Computed values

Within AMSET without the carriers' screening of phonons (r2SCAN's bands fitted to HSE06's, with spin-orbit coupling), tetragonal Cu4CdZnSn2S8 in No. 111 is found to have a relative contribution of polar optical phonons to electron scattering in the pure crystal at 600 K of 93 %, a thermoelectric power factor (PF) anisotropy ratio, best/worst axis, with electron doping optimised for the best axis (AMSET, T = 600 K) of 1.0, an n-type PF_max at 600 K (AMSET, best axis) of 7.8 μW/(cm K²), an electrical conductivity σ calculated with AMSET for 10¹⁹ cm⁻³ electron doping at 600 K of 230 S/cm and a μe (n = 10¹⁹ cm⁻³, 600 K, AMSET) of 144 cm²/(V s).
monoclinic GaAlSe2Br2 in No. 6 was studied in DFT-HSE06, where its calculated smallest direct band-gap energy Eg,dir equals 3.55 eV.
Within DFT-r2SCAN, trigonal Li2CaO2 in No. 164 is found to have a net magnetization of 0.00 Bohr magnetons per atom.
orthorhombic Gd3ScO6 in No. 36 was studied in DFT-HSE06, where its calculated smallest direct band-gap energy Eg,dir equals 5.23 eV and its calculated Eg (with SOC) equals 5.21 eV.
Within DFT-r2SCAN, rhombohedral KTiPtAuSb2 in No. 160 is found to have a mean atomic volume of 25.9 Å³ per atom.
orthorhombic Cu2MgO3 in No. 59 was studied in r2SCAN+U, where its elastic shear modulus equals 70 GPa and its Young's modulus (Y) equals 174 GPa.
cubic Y3MgAs3Te in No. 217 was studied in DFT-HSE06, where its calculated smallest direct band-gap energy Eg,dir equals 0.19 eV.
Within DFT-r2SCAN, cubic Li2CuSi in No. 216 is found to have a formation enthalpy of -0.28 eV atom⁻¹.
Within DFT-HSE06, rhombohedral TmBiO3 in No. 148 (remark: 4f levels left out) is found to have a calculated bandgap energy of 3.95 eV.
Within DFT-r2SCAN, monoclinic GaAlS3 in No. 9 is found to have a crystal density of 2.92 g/cm³, an energy above the lowest-energy combination of other phases of 10 meV per atom and an atomisation energy per atom of 4.08 eV atom⁻¹.
Within DFT-r2SCAN, tetragonal Zr2Nb3Co4CuSn5 in No. 119 is found to have a formation enthalpy of -0.38 eV atom⁻¹.
Mn2PtO6 in P-31m was studied in r2SCAN+U, where its formation enthalpy equals -1.44 eV atom⁻¹.